{"compound": "WB2", "space_group": "R-3m", "system": "Ti substituting for W, 25% Ti", "method": "LAK", "density of states within about 0.4 eV of the Fermi energy [states/eV per atom]": 0.253}
{"compound": "Zn17AgSe18", "space_group": "R3m", "method": "rMS-RPBEl", "remark": "doubtful", "largest local spin magnetic moment μ_spin [μ_B]": 0.041}